Calculated properties

compound & space group & case & theory & remark & specific surface energy [J m-2] \\
\hline
CsAsH & C2/m & (010) face, 8.5 Å thin film & HSE06 & - & 0.36 \\
Hf5Fe4Zn & P4/mmm & (110) surface, 4.4 Å film & PBEsol & - & 2.12 \\
Nb$_{2}$TiC$_{3}$ & C2/m & (010) face, 14.0 Å thin film & SevenNet-l3i5 (machine-learned potential) & - & 2.66 \\
Ba4SbBr5 & C2/m & (110) surface, 19.0 Å film & PBEsol & - & 0.32 \\
Rh3BSn & I4/mcm & (100) surface, 5.7 Å film & PBEsol & - & 1.88 \\
AgH$_{3}$NBr & P2$_{1}$/m & (010) face, 11.8 Å thin film & HISS & doubtful: it includes the strain energy of another functional's geometry & 0.07 \\
Au$_{3}$CuIn & P2$_{1}$/c & (001) face, 16.6 Å thin film & r2SCAN+SOC & doubtful: it includes the strain energy of another functional's geometry & 0.96 \\
Ti3NiS6 & R-3 & (11-20) surface, 8.6 Å film & PET-OMat-S (machine-learned potential) & - & 0.52 \\